an O vacancy in amorphous In-Ga-Zn oxide (In:Ga:Zn = 3:1:1), 168-atom sample no. 7 by DD-PBE0 + transition-state theory with r2SCAN prefactors (remark: a learned potential made the glass; not checked against measurements; the highest saddle's energy is only estimated; corrected for the glass's own relaxation) => diffusion activation energy of the defect (charge state +2, 100–400 °C) 1.18 eV, log D_0 (base 10, D_0 in cm²/s) from the Arrhenius relation D = D_0 exp(-E_a/kT), q = +2, 100 to 400 °C -0.5
interstitial H in amorphous In2O3 (in cells of 150 atoms), 150-atom supercell, sample 2 by HISS + transition-state theory with r2SCAN prefactors (remark: a learned potential made the glass; the activation energy is too high, to judge by measurements on In-Ga-Zn oxides) => diffusion activation energy of the defect (charge state +1, 100–400 °C) 1.41 eV, log D_0 (base 10, D_0 in cm²/s) from the Arrhenius relation D = D_0 exp(-E_a/kT), q = +1, 100 to 400 °C -1.5
interstitial H in amorphous In-W oxide (In:W = 14:1), 156-atom sample no. 5 by HSE06 (relaxed in HSE06) + transition-state theory with r2SCAN prefactors (remark: a learned potential made the glass; the activation energy is too high, to judge by measurements on In-Ga-Zn oxides) => diffusion activation energy of the defect (charge state +1, 100–400 °C) 1.38 eV, log D_0 (base 10, D_0 in cm²/s) from the Arrhenius relation D = D_0 exp(-E_a/kT), q = +1, 100 to 400 °C -0.8
interstitial H in amorphous In-Ga-Zn oxide (In:Ga:Zn = 1:1:2), 162-atom sample no. 3 by DD-PBE0 + transition-state theory with r2SCAN prefactors (remark: a learned potential made the glass; the activation energy is too high, to judge by measurements) => diffusion activation energy of the defect (charge state +1, 100–400 °C) 0.91 eV, log D_0 (base 10, D_0 in cm²/s) from the Arrhenius relation D = D_0 exp(-E_a/kT), q = +1, 100 to 400 °C -1.9